{"formula": "MnFeNi", "sg": "I4mm", "case": "(110) surface, 8.6 Å film", "xc": "MACE-MPA-0 (machine-learned potential)", "surface energy γ [J/m2]": 2.31}
{"formula": "Hf1 N4 Nb2 Zr1", "sg": "Pmm2", "xc": "DFT-LDA", "mean density of states in a window of roughly ±0.4 eV centred on E_F [states/eV per atom]": 0.363}